Simulation summary

Compound	System	Theory	Remark	Defect relaxation volume for q = 0 [Å³]	dE_f/dε for biaxial strain in the (001) plane, tension positive, q = 0 [meV/%]	Strain derivative of the defect formation energy for uniaxial stress along [100] (tensile strain positive), charge state 0, minimum over defect orientations [meV/%]	Highest slope of formation energy vs. tensile strain among defect orientations, uniaxial stress along [100], charge 0 [meV/%]
wurtzite zinc(II) oxide	Li_{Zn}–F_{O}, lowest-energy structure taken separately for each charge	r²SCAN	not checked against measurements	0.0	-9	-5	2